DFT results

## MgZn2O3 (P-3m1, no. 164), +4.5% isotropic strain within the (0001) plane
PBEsol results
strain energy: 37.44 meV per atom
avg. in-plane stress (+ = tension): 13.31 GPa

## ordered RuGe0.25Si0.75 (R3, no. 146), +0.5% isotropic strain within the (0001) plane
PET-OMat-S (machine-learned potential) results
strain energy: 0.816 meV per atom
avg. in-plane stress (+ = tension): 1.898 GPa

## Mn2Ni4ZnGe (C2/m, no. 12), under uniaxial strain of +2.4% in the [001] direction
MACE-MPA-0 (machine-learned potential) results
strain energy: 1.680 meV per atom
axial stress under uniaxial loading (tensile positive): 1.778 GPa

## ordered W0.5Mo0.5SSe (P3m1, no. 156), under biaxial strain of +2% in the (0001) plane, other dimensions fixed
GFN1-xTB (tight binding) results
strain energy: 8.648 meV per atom
avg. in-plane stress (+ = tension): 3.660 GPa

## ordered Mg0.2Zn0.8O (Cm, no. 8), -3.6% isotropic strain within the (100) plane
rigid-ion Morse (force field) results
strain energy: 16.23 meV per atom
avg. in-plane stress (+ = tension): -6.034 GPa

## ordered Ga0.5Al0.5N (P3m1, no. 156), under uniaxial strain of +1.2% in the [1-100] direction
SevenNet-0 (machine-learned potential) results
strain energy: 1.302 meV per atom
axial stress under uniaxial loading (tensile positive): 3.133 GPa

## CoNiCu2 (P3m1, no. 156), -2% isotropic strain within the (0001) plane
EAM (force field) results
strain energy: 10.35 meV per atom
avg. in-plane stress (+ = tension): -7.569 GPa

## Sc3BiO6 (R3), +0.5% uniaxial strain along [0001]
PBEsol results
strain energy: 0.098 meV per atom
axial stress under uniaxial loading (tensile positive): 0.741 GPa

## FeCoB2 (P2_1/m, no. 11), under biaxial strain of -3% in the (100) plane, other dimensions fixed
PET-OMat-S (machine-learned potential) results
strain energy: 31.61 meV per atom
avg. in-plane stress (+ = tension): -23.27 GPa

## Ba3Si6N4O9 (P3, no. 143), +3% isotropic strain within the (0001) plane
SevenNet-l3i5 (machine-learned potential) results
strain energy: 15.96 meV per atom
avg. in-plane stress (+ = tension): 5.772 GPa

## wurtzite ZnO, under uniaxial strain of +1.2% in the [0001] direction
CHGNet 0.3.0 (machine-learned potential) results
strain energy: 0.658 meV per atom
axial stress under uniaxial loading (tensile positive): 1.412 GPa

## ordered AlAs0.75Sb0.25 (R3m, no. 160), +3.6% isotropic strain within the (10-10) plane
GFN1-xTB (tight binding) results
strain energy: 17.76 meV per atom
avg. in-plane stress (+ = tension): 3.402 GPa